Simulation summary

Q: What does r2SCAN+U give for PuAm2O6 (P-3m1, #164)?
A: The unscreened plasma energy of the conduction electrons is 2.08 eV, the smallest eigenvalue of the unscreened plasma frequency tensor is 1.27 eV, the solar-weighted absorptance of an optically thick sample is 76 %, the luminous transmittance of a 10 nm thick film is 87 % and the mean ε2 over 800–2500 nm (interband only, no Drude term) is 5.5.

Task: estimate the r²SCAN result for BaCu3F9 (Amm2).
Answer: atomic volume 13.7 A^3/atom